{"compound": "gaseous As(NH2)(NHtBu)2", "system": "name: aminobis(tert-butylamino)arsine", "method": "G0W0@ωB97X-D3(BJ)//ωB97X-D3(BJ)", "ionization energy of occupied level 19, counted from the highest, degenerate levels grouped [eV]": 19.2}